* wurtzite GaN (P63mc), F on N's site next to interstitial H, charge +1: r2SCAN meta-GGA (remark: such values missed their lab check, which had only other elements) initial-state Ga 2p core-level shift ΔEB with respect to the perfect crystal for the atom at 1.9 Å from the defect centre 0.84 eV, initial-state Ga 2p core-level shift ΔEB with respect to the perfect crystal for the atom at 2.1 Å from the defect centre 0.77 eV, Ga 2p core-electron binding energy shift ΔCEBE referenced to defect-free bulk (initial-state model, mean of 2 atoms at a distance of 2.4 Å from the defect centre) 0.88 eV, initial-state Ga 2p core-level shift ΔEB with respect to the perfect crystal for the atom at 3.1 Å from the defect centre 0.44 eV, initial-state Ga 2p core-level shift ΔEB with respect to the perfect crystal for the atom at 3.5 Å from the defect centre 0.31 eV